Compound; System; Functional; Remark; Result
hydroxyl-terminated hexagonal La2O3(0001) with a surface OH density of 10.0 nm⁻²; "O atom (in C2H6AlO; bonded to H and Al, and to La of the surface; accepting 2 H bonds from O) of the adsorbed product of the step O-AlEt2* + H2O → O-AlEt(OH)* + C2H6 (earlier: AlEt3 monomer binds at O-H and loses Et as C2H6), coverage = 0.83/nm2"; r2SCAN ΔSCF on r2SCAN+rVV10 geometries; "its lab check passed, but had no case like this; one of several forms of this termination; the surface is metastable, as it has a lower form; the substrate's O line converged slowly; the product may have lower forms"; O 1s XPS shift due to initial-state effects, measured from the substrate's own peak 1.83 eV
low-cristobalite SiO2 (101) facet terminated by single silanols at 4.9/nm²; "O atom (in C4H12NO3Si; bonded to O and Si) of the adsorbed product of the step O-SiH2(NHtBu)* + O3 → O-SiH(NHtBu)(OOOH)* (earlier: SiH2(NHtBu)2 binds at O-H and loses NHtBu as tBuNH2), coverage = 0.61/nm2"; r2SCAN ΔSCF on r2SCAN+rVV10 geometries; "not checked against measurements; the product may have lower forms"; initial-state component of the O 1s binding-energy shift with respect to O bonded to one other O in the free O3 molecule -1.33 eV